DFT (r2SCAN) gives tetragonal ClK5O2 (space group I4/mcm) a volume of 24 Å³/atom.
DFT (r2SCAN) gives orthorhombic GeNi2SiTa2 (space group Pmc21) a volume of 14 Å³/atom.